Computed values

formula, space group, system, method, remark, result
Sr₆IrRh, "Amm2, No. 38", "neutral Sr-site vacancy (site 3 of 4), 24-atom cell", r2SCAN+D3(BJ)-ATM+SOC, -, average DOS within approximately ±0.4 eV of the Fermi level 0.582 states/eV per atom
calcium iridate (0001) surface, "R3̄, No. 148", 9.7 Å film, optB88-vdW, doubtful: it includes the strain energy of another functional's geometry, surface formation energy 0.86 J/m2
Pt3Ag, P-6m2, -, DFT (r2SCAN), -, average DOS within approximately ±0.4 eV of the Fermi level 1.032 states/eV per atom
MgCdZn₄Te₆, "P1, No. 1", "neutral interstitial H atom, 36-atom cell, from the pure elements", DFT (PBEsol), -, formation energy 1.96 eV
TaW₂S₃Se₃, "Cm, No. 8", -, r2SCAN+D3(BJ), -, length of lattice vector a 17.13 Å; length of lattice vector b 3.293 Å; unit-cell edge length c 6.501 Å; volumetric mass density 8.350 g/cm3; mean nearest-neighbor separation 2.452 Å; conventional-cell β 107.1 deg
PbSnSTe, "P1̄, No. 2", -, DFT (r2SCAN), -, theoretical maximum gap around the Fermi energy 0.256 eV; theoretical HOMO-LUMO energy gap ΔEHL 0.256 eV
Cd6SeTe5, P1, "I substituting for Se, 1 in 4", r2SCAN+SOC, doubtful: it includes the strain energy of another functional's geometry, ΔE_sub 1.15 eV
CaAl2Te4, Cccm, "As substituting for Te (site 2 of 2), 1 in 16", r2SCAN+rVV10, -, ΔE_sub 1.65 eV
CoCu₃Al₄ (110) surface, "P4/mmm, No. 123", 6.2 Å film, WC, -, average DOS within approximately ±0.2 eV of the Fermi level 0.359 states/eV per atom; spin polarization near the Fermi level -14.21 %; highest spin magnetic moment among all atomic sites 0.450 Bohr magnetons
Y6Ge2Se3S, P-1, "neutral S-on-Ge antisite, 36-atom cell", DFT (r2SCAN), -, average DOS within approximately ±0.4 eV of the Fermi level 0.305 states/eV per atom
LaYPo2, P4/mmm, -, DFT (r2SCAN), -, volumetric mass density 7.792 g/cm3; mean nearest-neighbor separation 3.252 Å; La–neighbour distance averaged over the 6 closest atoms 3.252 Å; Y–neighbour distance averaged over the 6 closest atoms 3.252 Å
In₂TiF₆ (010) surface, "C2/m, No. 12", 15.0 Å film, hybrid DFT (HSE06), -, theoretical bandgap energy 2.30 eV
RaAg2SiSe4, I222, "(001) surface, 12.5 Å film", DFT (PBEsol), -, theoretical Eg^dir 0.906 eV
CdZn3S2Se2, Pm, "neutral Se vacancy (next to 4 Zn), 32-atom cell, from the pure elements", DFT (r2SCAN), -, formation energy 3.92 eV
RhPt2Pd8, C2/m, -, DFT (r2SCAN), -, average DOS within approximately ±0.4 eV of the Fermi level 1.617 states/eV per atom
Zn₂Cr₃AlSe₈, "R3̄m, No. 166", -, hybrid DFT (HSE06), -, theoretical maximum gap around the Fermi energy 1.371 eV; theoretical HOMO-LUMO energy gap ΔEHL 1.371 eV; highest spin magnetic moment among all atomic sites 3.142 Bohr magnetons
Ta₆VFe, "I4/mmm, No. 139", -, r2SCAN+rVV10, -, average DOS within approximately ±0.4 eV of the Fermi level 0.980 states/eV per atom
Mo2SeTe3, Cm, "sheet, 1 layer", r2SCAN+rVV10, doubtful, E_vac − E_CBM 4.07 eV
Ta₁₁Mo₅, "Pm, No. 6", "neutral Ta-site vacancy (site 5 of 8), 32-atom cell, Ta-rich", DFT (PBEsol), -, formation energy 3.04 eV
Cd₇S₆Se, "R3m, No. 160", "In atom occupying a Cd lattice site (site 1 of 7), 1 in 21", DFT (r2SCAN), -, length of lattice vector a 4.195 Å; unit-cell edge length c 71.87 Å; average distance from the dopant site to its 4 nearest neighbors 2.544 Å; per-atom volume change ΔV/V0 0.884 %
PuPt₂, "Fd3̄m, No. 227", -, vdW-DF2, -, average DOS within approximately ±0.4 eV of the Fermi level 2.065 states/eV per atom; spin polarization near the Fermi level 77.18 %; highest spin magnetic moment among all atomic sites 5.202 Bohr magnetons
Sc₆ZrSe₈, "I4/mmm, No. 139", "neutral Se-site vacancy (5-fold site), 30-atom cell, from the pure elements", PET-MAD-S 1.6 (machine-learned potential), -, formation energy 4.14 eV
tin arsenide (100) surface, "I4mm, No. 107", 7.9 Å film, DFT (PBEsol), -, surface formation energy 0.66 J/m2
Sc3AgAl3Ge2, P31m, "neutral Sc-on-Al antisite, 27-atom cell", DFT (LDA), -, average DOS within approximately ±0.4 eV of the Fermi level 0.593 states/eV per atom